[r²SCAN] orthorhombic Ta₇B₄C₄ in Immm: density of states at the Fermi level = 0.17 per eV per atom
[r²SCAN] tetragonal Ca₂Ir₄GeSi₃ in P4̄m2: density of states at the Fermi level = 0.43 per eV per atom